Calculated properties

[r2SCAN+rVV10] Li3YSc2Te6 (space group C2/m): E_hull = 15 meV/atom, cohesion energy = 4.15 eV/atom, D_calc = 5.01 g/cc, ΔHf (incl. SOC) = -1.417 eV/atom
[r2SCAN+rVV10] Cs2SiCl5F (space group I4mm): E_hull = 9 meV/atom, cohesion energy = 3.68 eV/atom, D_calc = 3.26 g/cc